Calculated properties

At the PET-OMat-S (machine-learned potential) level, orthorhombic VMo2N3 [Pmn2_1, orthorhombic] shows a formation energy of -0.71 eV per atom.
According to PET-OMat-S (machine-learned potential), rhombohedral Hf3Si3N8 [R3, rhombohedral] has a formation energy of -1.21 eV per atom.